Compound; Symmetry; Functional; Result
hafnium palladium antimonide (HfPdSb); Pnma, No. 62; r2SCAN; "theoretical density 11.64 g/cm³; decomposition energy (negative if stable) 117 meV/atom; cohesive energy per atom 4.96 eV per atom; density of states at the Fermi energy 0.33 per eV per atom"
strontium lutetium aluminum oxide (Sr2LuAlO5); Ima2, No. 46; r2SCAN; "theoretical density 5.80 g/cm³; decomposition energy (negative if stable) 44 meV/atom; cohesive energy per atom 6.20 eV per atom"